First-principles data

1. Cl diffusion along the coincidence interface of Rh(111) with two sheets of graphene, matched at 13:16 surface cells, rotated by 13.9°, graphene strained by -1.6% and -1.6%: rev-vdW-DF2 (remark: the same calculation in r2SCAN missed its lab check; an idealized interface) E_m(Cl_Rh–V_Rh) along [-101] 1.33 eV, E_m(Cl_Rh–V_Rh) along [1-21] 1.33 eV, Cl interstitial/interstitialcy migration energy, [-101] direction 0.64 eV, Cl interstitial/interstitialcy migration energy, [1-21] direction 0.64 eV